When ZrTiO4 (P21) is calculated with r²SCAN, the cell volume per atom is 10 Å3/atom.
When Sc5TiAs6 (C2/m) is calculated with r²SCAN, the cell volume per atom is 20 Å3/atom.